Simulation summary

When selenium monosulfide (SeS) (P1) ((010)-plane biaxial strain: -1.5%) is calculated with r2SCAN+D3(BJ) (remark: doubtful: it relaxed to a cell whose proportions differ from the given one's by over 8%; without LO-TO splitting), the highest zone-center phonon is 447 cm-1.
We ran PBEsol on chromium monocarbide (CrC) (Fm-3m) ((110)-plane biaxial strain: -0.8%) (remark: without LO-TO splitting) and found that its highest zone-center phonon is 510 cm-1.
When Sr<sub>2</sub>Pt<sub>2</sub>GaGe (P4mm) is calculated with r2SCAN (remark: without LO-TO splitting), the highest zone-center phonon is 174 cm-1.
We ran rVV10 on CdAt<sub>2</sub> (R-3m) (1 GPa) (remark: without LO-TO splitting) and found that its highest zone-center phonon is 118 cm-1.
We ran PBEsol on MgAl2Se4 (I-42m) (+3% biaxial strain in the (001) plane, other dimensions held) (remark: without LO-TO splitting) and found that its highest zone-center phonon is 390 cm-1.
When dihafnium silicide (Hf<sub>2</sub>Si) (I4/mcm) ((001)-plane biaxial strain: +2.4%) is calculated with PBEsol (remark: without LO-TO splitting), the highest zone-center phonon is 359 cm-1.
When Zr<sub>3</sub>C<sub>2</sub> (P-3m1) ((11-20)-plane biaxial strain: -1.5%) is calculated with HSE06 (remark: without LO-TO splitting), the highest zone-center phonon is 596 cm-1.
We ran PET-OMat-S (machine-learned potential) on Sn3PbSi2 (Imm2) (+3.6% biaxial strain in the (100) plane) (remark: without LO-TO splitting) and found that its highest zone-center phonon is 304 cm-1.
When In2Al5P3Bi4 (R3m) (on the lattice of In2Al5P3Sb4) is calculated with PBEsol (remark: without LO-TO splitting), the highest zone-center phonon is 429 cm-1.
When Sr<sub>2</sub>Bi<sub>2</sub>O<sub>7</sub> (Imma) ((010)-plane biaxial strain: -1%) is calculated with r2SCAN (remark: without LO-TO splitting), the highest zone-center phonon is 695 cm-1.
When Zn4SSeTe2 (P3m1, No. 156) is calculated with PET-MAD-S 1.6 (machine-learned potential) (remark: without LO-TO splitting), the highest zone-center phonon is 302 cm-1.
When CrF6 (R-3) (at 1 GPa) is calculated with vdW-DF3-opt2 (remark: without LO-TO splitting), the highest zone-center phonon is 702 cm-1.
We ran r2SCAN+D3(BJ)-ATM on BaHSI (P6<sub>3</sub>mc) (remark: without LO-TO splitting) and found that its highest zone-center phonon is 2695 cm-1.
We ran r2SCAN+D3(BJ) on Ca<sub>2</sub>LaP<sub>2</sub> (R-3m) (remark: without LO-TO splitting) and found that its highest zone-center phonon is 295 cm-1.
We ran PBEsol on KSbS (P2<sub>1</sub>/m) (remark: without LO-TO splitting) and found that its highest zone-center phonon is 378 cm-1.
We ran r2SCAN+D3(BJ) on LuScSe<sub>2</sub>BrCl (Pmm2) (at the lattice parameters of LuScS<sub>2</sub>BrCl) (remark: without LO-TO splitting) and found that its highest zone-center phonon is 305 cm-1.
We ran r2SCAN on Ga<sub>2</sub>Al<sub>2</sub>P<sub>3</sub>Sb (R3m) (+6.75% [0001]/[1-100] shear strain) (remark: without LO-TO splitting) and found that its highest zone-center phonon is 445 cm-1.
When B<sub>3</sub>N<sub>2</sub>P (I-4m2) (6 GPa) is calculated with PET-MAD-S 1.6 (machine-learned potential) (remark: without LO-TO splitting), the highest zone-center phonon is 1073 cm-1.
We ran SevenNet-l3i5 (machine-learned potential) on SrTeF<sub>6</sub> (C2/m) (remark: doubtful; without LO-TO splitting) and found that its highest zone-center phonon is 513 cm-1.
When CsLiSO4 (F-43m) is calculated with PBEsol (remark: without LO-TO splitting), the highest zone-center phonon is 1105 cm-1.
We ran HSE06 on Mg2Zn3S3Te2 (R3m) (-1% uniaxial strain along [1-100]) (remark: without LO-TO splitting) and found that its highest zone-center phonon is 367 cm-1.
We ran HSE06 on PdCu<sub>4</sub>Sb (F-43m) (remark: without LO-TO splitting) and found that its highest zone-center phonon is 311 cm-1.
We ran HISS on Fr<sub>3</sub>CsPt<sub>2</sub>H<sub>4</sub> (Amm2) (+3% (100) biaxial strain, out-of-plane dimension fixed) (remark: without LO-TO splitting) and found that its highest zone-center phonon is 1953 cm-1.
When CsRbAgSb (Ama2) ((001)-plane biaxial strain: +3%) is calculated with r2SCAN (remark: without LO-TO splitting), the highest zone-center phonon is 176 cm-1.
When InAl<sub>4</sub>P<sub>4</sub>Sb (R3m) (under uniaxial strain of -3% in the [11-20] direction) is calculated with r2SCAN (remark: without LO-TO splitting), the highest zone-center phonon is 470 cm-1.
When Rb<sub>3</sub>AgI<sub>2</sub> (Immm) is calculated with LDA (remark: without LO-TO splitting), the highest zone-center phonon is 94 cm-1.
We ran HSE06 on SrHfPd<sub>2</sub>Al (I-4m2) (remark: without LO-TO splitting) and found that its highest zone-center phonon is 266 cm-1.
When Nb<sub>3</sub>N (P-6m2) (at the lattice parameters of Re<sub>3</sub>N) is calculated with PET-MAD-S 1.6 (machine-learned potential) (remark: without LO-TO splitting), the highest zone-center phonon is 738 cm-1.
We ran PBEsol on Ir6SiGe (I-42m) (remark: without LO-TO splitting) and found that its highest zone-center phonon is 418 cm-1.
Experiment gives unstrained ZrS3 (ZrSe3 type, P21/m) a highest zone-centre phonon of 530 cm⁻¹ (Ag mode, S-S pair stretch, Raman). We ran LDA on zirconium trisulfide (ZrS<sub>3</sub>) (P2<sub>1</sub>/m) (under uniaxial strain of +2% in the [100] direction) (remark: without LO-TO splitting) and found that its highest zone-center phonon is 514 cm-1.
We ran PBEsol on AlP (P42/mnm) (remark: without LO-TO splitting) and found that its highest zone-center phonon is 460 cm-1.
We ran r2SCAN on Heusler-type trimanganese silicide (remark: doubtful: the run may have ended in a false, metastable or unconverged electronic or spin state; without LO-TO splitting) and found that its highest zone-center phonon is 380 cm-1.